First-principles data

rhombohedral Co1 Ni1 O2 in R-3m, rhombohedral; HSE06; net moment 0.25 μB per atom